Computed values

Crystal & Symmetry & Theory & Remark & Energy of mixing from SrYAgSe3 and SrLuAgSe3 in the C2/m structure [meV/atom] \\
\hline
Sr$_2$YLuAg$_2$Se$_6$ & Cm & r2SCAN+SOC & doubtful: it includes the strain energy of another functional's geometry & 0.065 \\